Q: What does DFT-r2SCAN give for Nb solute at the Σ5(210)[001] STGB in fcc Ir (ground-state solute position, one solute per 0.83 nm² of boundary)?
A: The smallest Nb-Ir spacing around the Nb solute is 2.80 Å, the Bader charge of solute Nb is 1.62 e and the Voronoi cell volume of the Nb solute is 17.0 Å³.